Computed values

We ran DFT-PBEsol on neutral antisite Sc on the Ga sublattice (Sc_Ga) (next to 2 Co, 7 Ga and 2 Sc) in CoGa10NiSc2 (P4/mmm) (cell size N_atoms = 28) and found that its density of states within about 0.4 eV of the Fermi level is 0.362 states/eV per atom. When a neutral V vacancy in SrVNiAs2 (I-4m2) (25-atom cell) is calculated with r2SCAN+rVV10, the density of states within about 0.4 eV of the Fermi level is 0.490 states/eV per atom, the spin polarisation near the Fermi level is 4.40 %, the net spin moment of the cell is 3.582 μB and the largest spin moment on one atom is 1.179 μB. We ran GAM on neutral C at an interstitial site (C_i) in Al4Pt2TaTi (Pmm2) (cell size N_atoms = 32) and found that its density of states within about 0.4 eV of the Fermi level is 0.615 states/eV per atom. We ran rev-vdW-DF2 on 1T-ZrTe2 (P-3m1) and found that its density of states within about 0.4 eV of the Fermi level is 0.305 states/eV per atom.